[GW (G0W0 from HSE06)] cesium rubidium silver antimonide (CsRbAgSb) (Ama2, orthorhombic): theoretical energy gap = 2.22 eV
[r2SCAN+D4] Ba-Mg-Zn compound Ba₃Mg₂Zn (P4/mmm, tetragonal): theoretical energy gap = 0.00 eV
[DFT-HSE06] Ca₂PF (Pmmn, orthorhombic), +2% biaxial strain in the (001) plane: theoretical energy gap = 2.04 eV
[HSE12s] Hf-Mn-Au compound HfMnAu₄ (P4/mmm, tetragonal): theoretical energy gap = 0.00 eV
[DFT (LDA)] Cs2CdS2 (Ibam): theoretical energy gap = 2.32 eV
[DFT-HSE06] copper tin telluride (Cu₂SnTe₃) (Imm2, orthorhombic), at 3 GPa (remark: doubtful): theoretical energy gap = 0.30 eV
[r2SCAN+SOC] Ga₄N₃P (P3m1, trigonal): theoretical energy gap = 0.00 eV
[DSH] magnesium sulfide (MgS) (P4₂/mnm, tetragonal): theoretical energy gap = 5.48 eV
[HSE03] scandium aluminum nitride (Sc₂AlN₃) (P-3m1, trigonal): theoretical energy gap = 1.22 eV
[DFT-HSE06] In₂P₃N₅ (I-4m2, tetragonal), at 2 GPa: theoretical energy gap = 0.00 eV
[DFT-r2SCAN] TlSiP (R3m, rhombohedral), on the lattice of AlSiP: theoretical energy gap = 0.26 eV
[vdW-DF3-opt1] Ti3N2O3 (Cmcm): theoretical energy gap = 1.50 eV